{"compound": "pristine Co(0001)", "system": "surface Co atom (bonded to 9 Co, and to F of the adsorbate; 0.1 Å above the adsorbate-free surface's top heavy atom; one of 3 alike) beside reacted CF2 (split into CF (on Co) and F (on Co)), adsorbed at an areal density of 1.19/nm²", "method": "r2SCAN ΔSCF on r2SCAN+rVV10 geometries", "remark": "its lab check passed, but had no case like this; its calibration, in a metal, may not carry over; other products may be lower; about the mean of a spin-split line", "Co 2p3/2 BE (vs. EF, one-point calibration to experiment) [eV]": 778.36}